| formula | system | method | remark | result |
|---|---|---|---|---|
| β-Si3N4(0001) with 6.0 NH2 and 6.0 NH per nm² | band of the C-H stretch of CH2 bonded to C and N (mixed with the C-H stretch of CH3 bonded to N; the lower in wavenumber of 2 such; 4 modes per cell) at the reacting site after the step N-H* + Hf(NEtMe)4 → N-Hf(NEtMe)3* + HNEtMe, 1.5 nm² cell | r2SCAN+rVV10 | such values missed their lab check in r2SCAN+rVV10; the product may have lower forms | harmonic wavenumber (intensity-weighted mean) 2885 cm-1; anharmonic wavenumber (Morse estimate) 2748 cm-1; harmonic wavenumber with D in place of H 2110 cm-1 |
| near-interface Zn_Hf in an a-HfO2/a-InGaZnO4 stack | interface 2, depth 0.5 Å into a-HfO2, 8 oxygen neighbors | DFT (r2SCAN) | one site in one model; the glass itself may hold the carrier; involves a charge at which the stack's own anions bond to each other; not converged with the cell's size; the same calculation in HSE06 missed its lab check | transition level above valence band of amorphous InGaZnO4 (0/-2) 0.90 eV |